Computed values

clean AlN(0001)-2×2 with Al adatoms, reaction HCl(g) → Cl* + H* (dissociative adsorption; Cl goes to the Al rest atom and H to the Al adatom) at an adatom and the nearest rest atom (bare Al and bare Al), 1.00 nm² cell; RPBE//r2SCAN+rVV10 (remark: not checked against measurements); reaction energy from separated reactants to product: -2.26 eV
reaction Si3H8* → SiH3SiH2* + SiH3* on Ru/Si-terminated CsCl-type RuSi(110) precovered with 2.1 tmm per nm², 0.97 nm² cell, tmm: trimethylenemethane; rev-vdW-DF2 (remark: not checked against measurements; an adsorbate has partly split; it may split as it lands; a bond is so stretched that an adsorbate may be little more than its pieces); reaction energy for separately adsorbed reactants and products: -0.46 eV
CH2CCH* dissociation to CH2C* + CH* on Ni2Al3(10-11)-Al; RPBE//rev-vdW-DF2 (remark: not checked against measurements); reaction energy for separately adsorbed reactants and products: -0.77 eV
otherwise H-terminated Si(001)-(2×1) with rebonded SB steps, reaction Br* + H* → HBr(g) (recombinative desorption) at the two atoms of the upper terrace's last dimer (Si-Br and Ge-H), A = 4.73 nm² per surface cell; r2SCAN+rVV10 (remark: not checked against measurements); reaction energy ΔE_r to the isolated products: 2.71 eV
unmodified α-Al2O3(0001) surface, etch step HBr(g) → Br (on 1 Al) + H (on 1 O), with the surface's O-Al and O-Al formed (HBr splitting its H-Br bond, starting over Al and O), surface area of 1.37 nm² per cell; r2SCAN+rVV10 (remark: not checked against measurements); reaction energy relative to the separated reactants: -2.14 eV; ΔE of the same dissociation (separated reactants → most stable product found, not necessarily bonded as written): -2.25 eV
reaction Ta(NH3)Cp2* → Ta(NH2)Cp2* + H* on N-terminated ε-TaN(10-11); RPBE//rev-vdW-DF2 (remark: this method puts whole depositions too far uphill); reaction energy for separately adsorbed reactants and products: -1.84 eV
(0001)-oriented β-Si3N4 covered by NH2 and NH species at respective areal densities of 6.0 and 6.0 per nm², etch step (*N)2TiF2 + HCl(g) → (*N)TiClF2 + *NH (HCl breaking the Ti-N back bond; once the site has reacted with 1 HF; Ti in place of the reacting Si atom; the site also has a dative bond to *NH2), simulation cell of 1.50 nm²; r2SCAN+rVV10 (remark: not checked against measurements); product energy relative to the separated reactants: -1.37 eV
reaction iPr-amd* → CH3CH(CH3)NCCH3* + CH3CH(CH3)N* on Al/Cu-terminated θ-CuAl2(101), iPr-amd: N,N'-diisopropylacetamidinate; rev-vdW-DF2 (remark: not checked against measurements); reaction energy for separately adsorbed reactants and products: -0.44 eV
adsorbate-free ZrN(100), etch step *NH2 + *NH → *N + NH3(g) (NH3 forming from NH2 and a neighbouring NH; once the site has reacted with 3 HF), surface area of 1.36 nm² per cell; rev-vdW-DF2//r2SCAN+rVV10 (remark: not checked against measurements; its electronic state is in doubt; other bonds change too; the initial surface may have a lower form); reaction energy to the separated products, at the best site found: 0.69 eV
Cl atom transfer from adsorbed SiCl2 to the Si-terminated Mo5Si3(110) surface, leaving SiCl*; r2SCAN+rVV10//rev-vdW-DF2 (remark: not checked against measurements); reaction energy for separately adsorbed reactants and products: -0.36 eV
reaction Al(dmap)(CH3)2* → Al(CH3)2* + dmap* on Cu(111), dmap: 1-dimethylamino-2-propoxide; optB88-vdW//rev-vdW-DF2 (remark: this method puts whole depositions too far uphill); reaction energy for separately adsorbed reactants and products: 0.93 eV
SiI* + H* → HI* + Si* on the mixed cobalt–silicon-terminated (110) surface of CoSi2; rev-vdW-DF2 (remark: not checked against measurements); reaction energy for separately adsorbed reactants and products: 1.31 eV
LaAlO3 in the amorphous state, reaction Al-O + HCl → Al-Cl + H-O of one molecule with one Al-O bond, at one 1.74 Å bond picked for a low transition state and for a low product, with the attacked Al bonded to 4 O, and the leaving O to 2 Al and 1 La at angles of 121° and 143° to the bond; PBE0-D3(BJ) on r2SCAN+rVV10 geometries (remark: the same calculation in r2SCAN+rVV10 missed its lab check on reaction energies; a learned potential made the glass; other bonds change too; the search is unsure in glasses with a metal; the molecule splits at another bond first; the attacked bond doesn't fully break); Δ_rE relative to the infinitely separated molecule and glass, negative if exoergic: -1.53 eV
H loss from SiH2Cl2* to give SiHCl2* and H* on the Si-terminated (110) facet of Mo3Si already carrying 5.9 I adatoms per nm², in-plane cell area 1.35 nm²; RPBE//rev-vdW-DF2 (remark: not checked against measurements; an adsorbed state may be short-lived); reaction energy for separately adsorbed reactants and products: 2.00 eV
reaction Al(CH3CH(CH2)CH3)Cl2* → AlCl2* + CH3CH(CH2)CH3* on Al/Ru-terminated RuAl(110); RPBE//rev-vdW-DF2 (remark: this method puts whole depositions too far uphill); reaction energy for separately adsorbed reactants and products: 0.07 eV
the reaction Hf(NH)Cl3* → Hf(NH)Cl2* + Cl* on Hf/N-terminated HfN(100); optB88-vdW//rev-vdW-DF2 (remark: this method puts whole depositions too far uphill); reaction energy for separately adsorbed reactants and products: 0.73 eV